Task: estimate the r2SCAN+U+rVV10 result for HfNiCl6 (space group P-31c).
Answer: average Bader volume of Ni 10.1 Å^3, average Bader volume of Hf 11.4 Å^3 and average Bader volume of Cl 28.4 Å^3